| crystal | space group | theory | heat of formation [eV per atom] |
|---|---|---|---|
| Ta4ZnGaC2 | P-6m2 | SevenNet-l3i5 (machine-learned potential) | -0.47 |